r²SCAN on r²SCAN+rVV10 geometries run on unsupported (011) nanosheet comprising 8 cationic layers of orthorhombic Pca21-Hf0.5Zr0.5O2, c-axis polarization, plane-by-plane Hf/Zr alternation, top and bottom each with 3 × (2 F in place of one O) per 37 Å² cell (remark: not checked against measurements; includes the effect of the field from its faces' net charge; the bare film is only metastable) finished: reaction energy relative to the bare film per O replaced by 2 F, consuming HF and releasing H2O (negative if favorable) = -2.095 eV